We ran GGA-PBEsol on Mg2HfZr3N6 in C2 and found that its density is 7.13 g/cm³, its energy above competing phases is 36 meV/atom and its states at Fermi level is 0.22 per eV per atom.
We ran r2SCAN+U on NiNb2O6 in P42/mnm and found that its density is 5.55 g/cm³ and its energy above competing phases is 30 meV/atom.